DFT results

[PBEsol] AuCa₂As [Fm3̄m]: volume = 22.8 Å³ per atom
[PBEsol+DMFT] HfNbIn [I4mm]: largest lasting moment of a d shell in the paramagnet = 0.253 μB, largest instantaneous moment of a d shell = 1.796 μB, mass enhancement of the quasiparticles = 1.141